Computed values

[HSE] cubic double perovskite ScPb₂TaO₆: theoretical E_g (direct) = 3.650 eV